Computed values

Calculations on the Mo(110) surface carrying 1.2 adsorbed chlorine atoms per nm², with no termination before adsorption (cell area 0.84 nm²) with r2SCAN+rVV10 yield a number of broken back bonds per cell of 0.0. With optB88-vdW//r2SCAN+rVV10, we obtain for MoO2Cl2 adsorbed on a full inhibitor layer of (dimethylamino)trimethylsilane (bound by SiMe3(NMe2) + H* → SiC3H9* + C2H7N; 2.7 per nm²), less one molecule per cell, on native oxide of molybdenum, modeled as amorphous MoO3 with 4.1 OH per nm² (supercell area of 1.46 nm²) (remark: not checked against measurements; one patch of a glass that a learned potential made) a molecular E_ads, negative for exothermic adsorption of -1.04 eV. With TASK, we obtain for V_O near the a-HfO2/a-In3GaZn2O8 interface (depth in a-In3GaZn2O8 = 0.5 Å, relative to interface 1) (remark: one site in one model; the glass itself may hold the carrier; a lower structure may be missing; the same calculation in HSE06 missed its lab check) a (+2/0) charge transition level above the VBM of amorphous In3GaZn2O8 of 0.96 eV. Calculations on an O atom (bonded to 1 In and 2 Ga; 3.88 Å from the defect) at interstitial H (charge -1; as H on metal; nearest metals In at 1.8 Å, In at 2.1 Å, Ga at 2.9 Å, In at 3.0 Å and Ga at 3.4 Å) in amorphous In-Ga-Zn oxide (In:Ga:Zn = 2:3:1) with HSE06 on r2SCAN geometries (remark: such values missed their lab check; a learned potential made the glass; usually not the lowest form at this charge) yield an oxygen-17 quadrupolar coupling C_Q of 6.11 MHz.